{"formula": "HgTe3", "sg": "C2", "case": "temperature: 300, bands: hse06, carriers: electrons, doping: 19", "xc": "AMSET without the carriers' screening of phonons (r²SCAN's bands fitted to HSE06's, with spin-orbit coupling)", "relative contribution of polar optical phonons to electron scattering in the pure crystal at 300 K [%]": 80, "inverse electron lifetime due to polar phonons in the impurity-free crystal at 300 K [per ps]": 35.1, "AMSET n-type conductivity at 300 K for n = 10¹⁹ cm⁻³ [S/cm]": 340, "AMSET-predicted Seebeck coefficient α at 300 K for 10¹⁹ cm⁻³ electron doping [uV/K]": -148}
{"formula": "Ba2ZnN2", "sg": "I4/mmm", "xc": "AMSET without the carriers' screening of phonons (r²SCAN's bands fitted to HSE06's, with spin-orbit coupling)", "relative contribution of polar optical phonons to electron scattering in the pure crystal at 300 K [%]": 96, "AMSET peak σS² along the most favourable axis divided by σS² along the least favourable axis at equal n-type doping and 300 K": 2.6, "AMSET power factor at 300 K and optimal electron doping along the most favourable axis [μW/(cm K²)]": 6.0, "AMSET n-type conductivity at 300 K for n = 10¹⁹ cm⁻³ [S/cm]": 26, "electron drift mobility μ computed using AMSET at a carrier density of 10¹⁹ cm⁻³ and 300 K [cm²/(V s)]": 16}